First-principles data

Compound & Space group & Theory & Remark & Result \\
\hline
Mg(NO3)2·2H2O & P2_1/c, no. 14 & HSE06 & - & theoretical band gap 5.55 eV \\
BiZn2VO6 & P-1, no. 2 & r2SCAN & - & electrons per atom (filled shells, Bi 6s) 1.7; band centre from the valence band top (filled shells, Bi 6s) -7.74 eV; electrons per atom (filled shells, Bi 6p) 1.3; band centre from the valence band top (filled shells, Bi 6p) -3.42 eV; electrons per atom (filled shells, Zn 3d) 9.9; band centre from the valence band top (filled shells, Zn 3d) -4.36 eV \\
Ni2PdSe4 & P-1, no. 2 & r2SCAN & - & plasma frequency 3.28 eV; rms Fermi velocity 3.73 ×10⁵ m/s; resistivity times mean free path 18.3 ×10⁻¹⁶ Ω m²; lowest plasma frequency 2.93 eV; highest plasma frequency 3.53 eV; resistivity times mean free path along best axis 15.9 ×10⁻¹⁶ Ω m² \\
CaBi2TaO8 & Cmmm & r2SCAN & - & plasma frequency 2.56 eV; rms Fermi velocity 4.83 ×10⁵ m/s; resistivity times mean free path 36.8 ×10⁻¹⁶ Ω m²; lowest plasma frequency 1.11 eV; highest plasma frequency 3.23 eV; resistivity times mean free path along best axis 22.8 ×10⁻¹⁶ Ω m² \\
Ag2GeSiS4 & Pmn2_1, no. 31 & r2SCAN & - & mean Bader charge (Ag) 0.46 e; mean Bader charge (Ge) 0.93 e; mean Bader charge (Si) 2.65 e; mean Bader charge (S) -1.12 e \\
BiCrO4Cl & C2/m, no. 12 & r2SCAN & elastically unstable & elastic constant (C11) 81.1 GPa; elastic constant (C12) 16.3 GPa; elastic constant (C13) 29.0 GPa; elastic constant (C22) 155 GPa; elastic constant (C23) 20.5 GPa; elastic constant (C33) 96.6 GPa \\
Mg2IrIn3 & P6_3/mmc, no. 194 & r2SCAN & - & plasma frequency 4.87 eV; rms Fermi velocity 7.01 ×10⁵ m/s; resistivity times mean free path 15.3 ×10⁻¹⁶ Ω m²; lowest plasma frequency 4.80 eV; highest plasma frequency 5.01 eV; resistivity times mean free path along best axis 14.8 ×10⁻¹⁶ Ω m² \\
Sr3LaIn2 & Pmc21 & r2SCAN & - & magnetisation 0.012 T; spin polarisation at Fermi level -7 % \\
Ti6MnP2 & P-62m & r2SCAN & metallic, and in good metals electrons carry most of the heat & bulk over shear modulus 1.65; longitudinal sound speed 7.18 km/s; transverse sound speed 4.15 km/s; mean sound speed 4.61 km/s; Debye temperature 557 K; minimum lattice thermal conductivity 1.4 W/(m K) \\
CrFeCo6 & P-6m2, no. 187 & r2SCAN & - & nearest neighbours (Co–Co) 2.45 Å; nearest neighbours (Cr–Co) 2.50 Å; nearest neighbours (Fe–Co) 2.50 Å \\
TiTa3Ir4 & P4/mmm, no. 123 & r2SCAN & - & mean Bader basin volume (Ti) 8.5 Å³; mean Bader basin volume (Ta) 13.0 Å³; mean Bader basin volume (Ir) 19.3 Å³ \\
Hf6MnCo5 & Cmmm, no. 65 & r2SCAN & - & field gradient Vzz (Mn) 0.53 ×10²¹ V/m²; field gradient's asymmetry (Mn) 0.55; quadrupole coupling size (Mn) 4.26 MHz; highest NQR line (Mn) 1.21 MHz \\
CsRbCN2 & Cm, no. 8 & r2SCAN & - & field gradient Vzz (Cs) 3.58 ×10²¹ V/m²; field gradient's asymmetry (Cs) 0.53; quadrupole coupling size (Cs) 0.297 MHz; highest NQR line (Cs) 0.062 MHz; field gradient Vzz (Rb) 1.92 ×10²¹ V/m²; field gradient's asymmetry (Rb) 0.60 \\
KC4N3 & P-1, no. 2 & r2SCAN & - & distance to the next valence band 0.00 eV \\
MgFeRh4Al2 & P4/mmm, no. 123 & r2SCAN & - & net moment 0.56 μB/atom \\
Ti3Rh12Sn & P4/mmm & r2SCAN & - & field gradient Vzz (Sn) 3.06 ×10²¹ V/m²; field gradient's asymmetry (Sn) 0.00 \\